First-principles data

At the r2SCAN+rVV10 level, a Fe-on-Pt substitution in CaPtIn$_5$ (No. 123) (1 in 4) shows a DOS near E$_F$ (about ±0.4 eV) of 0.347 states/eV per atom, a spin polarization near the Fermi level of -7.12 %, a net spin magnetic moment per cell of 2.223 μB and a largest local spin magnetic moment μ$_{spin}$ of 2.557 μB.

At the DFT-PBEsol level, the (001) face of NaFeGe$_2$O$_6$ (No. 15) (5.3 Å film) (remark: not the ground state) shows a surface energy of 1.04 J m⁻².

At the HISS level, the (110) face of Mo$_2$RuCu (No. 99) (6.7 Å film) shows a calculated E$_g$ of 0.00 eV.

According to DFT-PBEsol, BaSrBi$_2$Cu$_2$S$_6$ (No. 38) has a threshold energy for strong absorption (10 per micrometer) of 1.988 eV, a spectral reflectance at 589 nm of 35.21 %, a real part of the complex refractive index at 589 nm of 3.831, an extinction coefficient k at 589 nm of 0.560, a real part of the complex refractive index at 193 nm of 1.457 and an extinction coefficient k at 193 nm of 2.006.

At the DFT (LDA) level, the (100) face of Nb$_2$Al$_3$ (No. 12) (6.9 Å film) (remark: doubtful: it includes the strain energy of another functional's geometry) shows a surface energy of 2.06 J m⁻².

According to DFT (r2SCAN), Ge substituting for Si in BeHfSi (P63/mmc) (1 in 24) has a calculated E$_{LUMO}$ − E$_{HOMO}$ of 0.000 eV.

According to DFT (r2SCAN), a neutral B interstitial defect in YbSi$_3$ (No. 139) (64-atom cell) (remark: doubtful) has a DOS near E$_F$ (about ±0.4 eV) of 0.853 states/eV per atom.

At the SevenNet-l3i5 (machine-learned potential) level, TaNb$_4$CN$_4$ (No. 107) shows a Hill shear modulus of 97.27 GPa, an aggregate Young's modulus Y (VRH) of 261.8 GPa, an elastic stiffness c11 of 415.1 GPa, an elastic stiffness c12 of 279.7 GPa, an elastic stiffness c13 of 190.0 GPa and an elastic stiffness c33 of 406.1 GPa.

According to HSE12, Ag$_2$HgO$_4$ (No. 88) has a calculated E$_g$ of 2.26 eV.

At the hybrid DFT (HSE06) level, a neutral O-site vacancy (site 2 of 6) in SrAl$_6$HfO$_{12}$ (No. 5) (40-atom cell) shows a calculated largest energy gap near the Fermi level of 3.735 eV and a calculated E$_{LUMO}$ − E$_{HOMO}$ of 3.735 eV.

At the SevenNet-0 (machine-learned potential) level, the (100) face of ZrTi$_3$N$_4$ (No. 139) (4.3 Å film) shows a surface energy of 1.34 J m⁻².

According to hybrid DFT (HSE06), an O-on-Cl substitution (next to 1 Mn) in rubidium tetrachloromanganate(II) (Rb$_2$MnCl$_4$) (No. 139) (1 in 16) has a substitution energy E$_{sub}$ of 2.03 eV.